Computed values

When a surface Ir atom (bonded to 9 Ir, and to S of the adsorbate; 1.2 Å below the adsorbate-free surface's top heavy atom) beside intact adsorbed COS on Ir(111) surface with a 1/4 ML (2×2) oxygen overlayer in fcc hollow sites (surface coverage 0.98 nm⁻²) is calculated with RPBE ΔSCF on r2SCAN+rVV10 geometries (remark: its lab check passed, but had no case like this; at best metastable, as a reacted form is lower), the Fermi-referenced Ir 4f7/2 XPS binding energy calibrated to a single measured peak is 60.48 eV and the ΔE_B(Ir 4f7/2) relative to the substrate line is -0.33 eV.